Relaxed structures from a DFT study of Zr(NMe2)4 adsorbed on Si(111), with one Cl on each top Si atom

They can include metastable forms and reference structures, such as a clean host or a free molecule. Learned potentials proposed many of the starting structures, and made any amorphous part.

A slab (C8Cl9H33N4Si54Zr), relaxed in r2SCAN+rVV10 with the first 27 atoms held:
109
Lattice="11.531 0 0 -5.7655 9.9862 0 0 0 35" pbc="T T F"
H 1.921 1.11 5
H 5.765 1.11 5
H 9.609 1.11 5
H 0 4.439 5
H 3.843 4.439 5
H 7.687 4.439 5
H -1.922 7.767 5
H 1.921 7.767 5
H 5.765 7.767 5
Si 1.922 1.11 6.495
Si 5.766 1.11 6.495
Si 9.609 1.11 6.495
Si 0 4.438 6.495
Si 3.844 4.438 6.495
Si 7.687 4.438 6.495
Si -1.922 7.767 6.495
Si 1.922 7.767 6.495
Si 5.766 7.767 6.495
Si 0 0 7.28
Si 3.844 0 7.28
Si 7.687 0 7.28
Si -1.922 3.329 7.28
Si 1.922 3.329 7.28
Si 5.766 3.329 7.28
Si -3.844 6.657 7.28
Si 0 6.657 7.28
Si 3.844 6.657 7.28
Si 0.002 0 9.629
Si 3.842 -0.001 9.628
Si 7.689 0.003 9.627
Si -1.921 3.328 9.629
Si 1.922 3.328 9.629
Si 5.766 3.327 9.629
Si -3.842 6.657 9.629
Si 0.003 6.655 9.627
Si 3.844 6.658 9.629
Si 0.002 2.218 10.418
Si 3.844 2.218 10.415
Si 7.689 2.221 10.42
Si -1.918 5.546 10.413
Si 1.926 5.546 10.419
Si 5.767 5.547 10.409
Si -3.844 8.875 10.419
Si 0.002 8.876 10.402
Si 3.845 8.878 10.413
Si 0.002 2.218 12.776
Si 3.844 2.218 12.77
Si 7.689 2.226 12.778
Si -1.918 5.545 12.767
Si 1.93 5.544 12.777
Si 5.768 5.548 12.76
Si -3.846 8.872 12.777
Si 0.004 8.875 12.751
Si 3.847 8.879 12.768
Si 1.925 1.105 13.544
Si 5.767 1.103 13.526
Si 9.61 1.11 13.545
Si 0.005 4.438 13.543
Si 3.855 4.434 13.545
Si 7.689 4.448 13.546
Si -1.913 7.766 13.526
Si 1.924 7.77 13.527
Si 5.761 7.761 13.544
Cl 1.924 1.102 15.612
Cl 5.76 1.078 15.589
Cl 9.609 1.111 15.612
Cl 0.005 4.435 15.61
Cl 3.894 4.435 15.61
Cl 7.67 4.499 15.608
Cl 5.736 7.716 15.606
Cl -1.886 7.766 15.588
Cl 1.916 7.784 15.59
H 2.109 5.487 17.62
H -3.938 8.602 17.595
H 7.545 2.53 17.654
H 5.821 2.713 17.974
H -3.272 7.063 18.146
H 2.918 6.928 18.24
H 5.204 9.178 18.299
C 6.811 2.803 18.426
H 2.993 3.213 18.373
C -3.896 7.909 18.446
C 2.595 5.918 18.506
H -2.406 4.22 18.647
N 6.322 7.455 18.833
N 7.026 4.144 18.916
N 3.721 5.126 18.938
H 6.894 2.052 19.229
C 5.437 8.55 19.172
C 3.345 3.764 19.259
H 1.83 5.999 19.293
H -3.388 8.44 19.269
C 8.365 4.317 19.438
Zr 5.656 5.604 19.424
H 4.484 8.174 19.567
H 4.199 3.206 19.668
H -3.042 5.313 19.882
H 5.871 9.201 19.947
H 2.544 3.727 20.013
H 8.603 3.58 20.22
N 5.702 5.775 21.491
H 7.407 7.002 21.466
H 3.998 4.617 21.894
C 6.741 6.509 22.179
C 4.785 5.159 22.422
H 7.356 5.856 22.818
H 6.321 7.292 22.83
H 5.294 4.446 23.09
H 4.297 5.908 23.066

A slab (C8Cl9H33N4Si54Zr), relaxed in r2SCAN+rVV10 with the first 27 atoms held:
109
Lattice="11.531 0 0 -5.7655 9.9862 0 0 0 35" pbc="T T F"
H 1.921 1.11 5
H 5.765 1.11 5
H 9.609 1.11 5
H 0 4.439 5
H 3.843 4.439 5
H 7.687 4.439 5
H -1.922 7.767 5
H 1.921 7.767 5
H 5.765 7.767 5
Si 1.922 1.11 6.495
Si 5.766 1.11 6.495
Si 9.609 1.11 6.495
Si 0 4.438 6.495
Si 3.844 4.438 6.495
Si 7.687 4.438 6.495
Si -1.922 7.767 6.495
Si 1.922 7.767 6.495
Si 5.766 7.767 6.495
Si 0 0 7.28
Si 3.844 0 7.28
Si 7.687 0 7.28
Si -1.922 3.329 7.28
Si 1.922 3.329 7.28
Si 5.766 3.329 7.28
Si -3.844 6.657 7.28
Si 0 6.657 7.28
Si 3.844 6.657 7.28
Si 3.844 0 9.631
Si -1.922 3.329 9.628
Si 1.924 3.328 9.628
Si 5.765 3.33 9.628
Si -3.843 6.66 9.627
Si 0.002 6.658 9.629
Si 3.844 6.657 9.627
Si -5.766 9.985 9.628
Si 1.92 9.985 9.627
Si 0.003 2.218 10.409
Si 3.846 2.219 10.42
Si 7.687 2.218 10.41
Si -1.921 5.55 10.41
Si 1.924 5.546 10.416
Si 5.768 5.549 10.412
Si -3.843 8.878 10.42
Si 0 8.875 10.42
Si 3.842 8.876 10.411
Si 0.003 2.218 12.762
Si 3.847 2.223 12.778
Si 7.687 2.217 12.763
Si 1.927 5.544 12.771
Si -1.922 5.55 12.763
Si 5.768 5.553 12.765
Si -3.846 8.878 12.778
Si 0.002 8.873 12.779
Si 3.84 8.875 12.764
Si 1.924 1.112 13.544
Si 5.768 1.108 13.542
Si 9.612 1.11 13.525
Si -0.002 4.437 13.526
Si 3.854 4.443 13.548
Si 7.689 4.436 13.527
Si -1.923 7.766 13.544
Si 1.925 7.76 13.547
Si 5.759 7.77 13.543
Cl 1.922 1.119 15.611
Cl 5.77 1.109 15.609
Cl 9.618 1.117 15.589
Cl -0.019 4.428 15.589
Cl 7.698 4.426 15.591
Cl 3.886 4.485 15.61
Cl 1.949 7.732 15.613
Cl -1.927 7.761 15.611
Cl 5.706 7.767 15.604
H 7.401 6.676 17.609
H 1.901 9.833 17.614
H 2.152 3.617 17.688
H 1.426 5.198 17.972
H 6.417 5.326 18.178
H 0.409 7.887 18.346
H -4.871 9.038 18.266
H 3.543 9.892 18.258
C 2.006 4.401 18.444
C 6.821 6.3 18.463
C 2.511 9.636 18.507
H 4.407 3.143 18.711
N 5.755 7.201 18.828
N 3.265 4.912 18.933
N 2.418 8.258 18.926
C 6.238 8.528 19.146
C 1.057 7.87 19.236
H 7.934 0.337 19.296
H 1.397 3.962 19.252
H 7.532 6.151 19.293
Zr 3.82 6.842 19.417
C 4.094 3.861 19.485
H 5.424 9.158 19.527
H 1.022 6.849 19.64
H 5.008 4.274 19.929
H -4.514 8.505 19.924
H 0.604 8.531 19.99
H 3.576 3.296 20.274
H 5.914 6.074 21.479
N 3.989 6.916 21.484
H 2.121 7.795 21.867
C 5.147 6.408 22.184
C 2.989 7.407 22.404
H 4.896 5.556 22.836
H 5.604 7.179 22.825
H 3.381 8.222 23.033
H 2.636 6.618 23.087

A slab (C8Cl9H33N4Si54Zr), relaxed in r2SCAN+rVV10 with the first 27 atoms held:
109
Lattice="11.531 0 0 -5.7655 9.9862 0 0 0 35" pbc="T T F"
H 1.921 1.11 5
H 5.765 1.11 5
H 9.609 1.11 5
H 0 4.439 5
H 3.843 4.439 5
H 7.687 4.439 5
H -1.922 7.767 5
H 1.921 7.767 5
H 5.765 7.767 5
Si 1.922 1.11 6.495
Si 5.766 1.11 6.495
Si 9.609 1.11 6.495
Si 0 4.438 6.495
Si 3.844 4.438 6.495
Si 7.687 4.438 6.495
Si -1.922 7.767 6.495
Si 1.922 7.767 6.495
Si 5.766 7.767 6.495
Si 0 0 7.28
Si 3.844 0 7.28
Si 7.687 0 7.28
Si -1.922 3.329 7.28
Si 1.922 3.329 7.28
Si 5.766 3.329 7.28
Si -3.844 6.657 7.28
Si 0 6.657 7.28
Si 3.844 6.657 7.28
Si 7.687 0 9.628
Si -1.921 3.329 9.629
Si 1.924 3.328 9.628
Si 5.766 3.326 9.629
Si -3.843 6.658 9.628
Si 0 6.657 9.629
Si 3.844 6.656 9.627
Si -5.765 9.985 9.629
Si -1.922 9.985 9.629
Si 0.003 2.219 10.412
Si 3.845 2.216 10.418
Si 7.69 2.218 10.417
Si -1.921 5.548 10.415
Si 1.922 5.547 10.415
Si 5.768 5.546 10.411
Si -3.843 8.876 10.419
Si 0.001 8.876 10.417
Si 3.844 8.875 10.412
Si 0.004 2.218 12.765
Si 3.844 2.214 12.774
Si 7.691 2.217 12.773
Si -1.92 5.548 12.77
Si 1.923 5.547 12.77
Si 5.769 5.545 12.763
Si -3.844 8.877 12.777
Si 0.002 8.876 12.774
Si 3.843 8.874 12.765
Si 5.77 1.109 13.544
Si 9.617 1.106 13.534
Si 0.002 4.435 13.537
Si 3.847 4.436 13.531
Si 7.69 4.437 13.54
Si -1.92 7.766 13.542
Si 1.924 7.765 13.543
Si 5.763 7.762 13.534
Si 1.921 1.109 13.552
Cl 1.898 1.113 15.617
Cl 5.773 1.113 15.608
Cl 9.647 1.098 15.595
Cl -0.001 4.428 15.601
Cl 3.852 4.436 15.594
Cl 7.691 4.441 15.603
Cl -1.916 7.769 15.606
Cl 1.926 7.763 15.607
Cl 5.747 7.751 15.596
H -3.956 8.814 17.529
H 3.801 0.263 17.744
H 9.381 3.074 17.673
H 1.936 3.265 17.797
H 1.806 4.972 18.233
H 9.14 0.599 18.323
H 3.346 4.112 18.441
C 2.254 4.013 18.54
H -0.971 4.041 18.574
C -4.189 9.038 18.579
C -1.681 3.214 18.659
H 6.254 8.99 18.687
C 3.512 0.442 18.79
N 2.079 0.349 18.974
H 3.876 1.435 19.072
N -1.015 2.016 19.116
H -3.755 8.23 19.189
C 9.595 0.912 19.276
H 9.052 3.527 19.352
H -1.716 9.688 19.403
H 10.103 0.036 19.698
Zr 0.908 1.808 19.859
N 1.864 3.618 19.875
H 8.77 1.166 19.96
H 1.854 5.554 20.721
C 2.287 4.556 20.885
H 3.381 4.677 20.895
N 0.67 1.203 21.808
H 1.978 4.21 21.873
H -3.517 9.816 21.901
H -1.005 2.452 22.04
C 1.44 0.213 22.527
C -0.422 1.721 22.608
H -4.948 9.345 22.837
H 10.422 0.922 22.927
H 1.888 0.632 23.44
H -0.058 2.218 23.519

A slab (C8Cl9H33N4Si54Zr), relaxed in r2SCAN+rVV10 with the first 27 atoms held:
109
Lattice="11.531 0 0 -5.7655 9.9862 0 0 0 35" pbc="T T F"
H 1.921 1.11 5
H 5.765 1.11 5
H 9.609 1.11 5
H 0 4.439 5
H 3.843 4.439 5
H 7.687 4.439 5
H -1.922 7.767 5
H 1.921 7.767 5
H 5.765 7.767 5
Si 1.922 1.11 6.495
Si 5.766 1.11 6.495
Si 9.609 1.11 6.495
Si 0 4.438 6.495
Si 3.844 4.438 6.495
Si 7.687 4.438 6.495
Si -1.922 7.767 6.495
Si 1.922 7.767 6.495
Si 5.766 7.767 6.495
Si 0 0 7.28
Si 3.844 0 7.28
Si 7.687 0 7.28
Si -1.922 3.329 7.28
Si 1.922 3.329 7.28
Si 5.766 3.329 7.28
Si -3.844 6.657 7.28
Si 0 6.657 7.28
Si 3.844 6.657 7.28
Si -0.001 0.003 9.627
Si 7.687 0 9.629
Si -1.922 3.328 9.629
Si 1.923 3.328 9.629
Si 5.767 3.329 9.629
Si -0.001 6.657 9.629
Si 3.845 6.658 9.629
Si 7.686 6.655 9.628
Si -1.918 9.985 9.627
Si 0.001 2.221 10.418
Si 3.847 2.217 10.413
Si 7.688 2.219 10.418
Si -1.922 5.546 10.415
Si 1.922 5.547 10.409
Si 5.765 5.546 10.419
Si -3.843 8.877 10.402
Si 0.004 8.875 10.42
Si 3.845 8.878 10.413
Si 0.002 2.224 12.776
Si 3.848 2.218 12.767
Si 7.688 2.219 12.776
Si -1.923 5.545 12.77
Si 1.924 5.547 12.76
Si 5.761 5.545 12.777
Si -3.843 8.877 12.751
Si 0.007 8.872 12.778
Si 3.844 8.878 12.767
Si 1.927 1.105 13.526
Si 5.767 1.105 13.544
Si 9.612 1.109 13.542
Si 0.004 4.446 13.545
Si 3.837 4.433 13.543
Si 7.686 4.438 13.545
Si -1.926 7.767 13.525
Si 1.933 7.76 13.546
Si 5.77 7.771 13.527
Cl 1.936 1.089 15.589
Cl 5.769 1.102 15.611
Cl 9.61 1.109 15.609
Cl 3.787 4.431 15.605
Cl 7.683 4.437 15.612
Cl 0.026 4.477 15.61
Cl 1.967 7.718 15.609
Cl -1.952 7.772 15.588
Cl 5.782 7.789 15.59
H 0.03 2.384 17.601
H 5.462 5.592 17.609
H 0.195 8.582 17.658
H -0.514 6.996 17.959
H 1.674 2.363 18.241
H 4.458 6.935 18.162
H 4.766 3.231 18.301
H -1.505 4.288 18.333
C 0.053 7.806 18.424
C 0.636 2.591 18.494
C 4.88 5.972 18.46
H 2.429 9.104 18.698
N 3.829 5.058 18.84
N 0.509 3.964 18.922
N 1.314 7.319 18.929
C 4.335 3.743 19.175
C -0.862 4.319 19.226
H -0.568 8.25 19.22
H 0.312 1.89 19.279
H 5.59 6.144 19.285
Zr 1.889 5.398 19.423
C 2.124 8.387 19.476
H 3.531 3.104 19.563
H -0.923 5.338 19.632
H 3.043 7.992 19.927
H -1.303 3.645 19.976
H 5.112 3.789 19.953
H 1.593 8.95 20.258
N 2.048 5.334 21.491
H 3.968 6.186 21.493
H 0.183 4.446 21.865
C 3.198 5.853 22.195
C 1.044 4.843 22.406
H 3.655 5.089 22.844
H 2.939 6.707 22.84
H 1.436 4.035 23.043
H 0.681 5.634 23.081
